r2SCAN gives CrMgB14 (Imma, No. 74) a formation energy of -0.10 eV per atom.